Calculated properties

Calculations on AuPt₇Cu₆Ca₂O₂₄ [P1̄] with DFT-HSE06 yield an E_form of -0.7 eV per atom.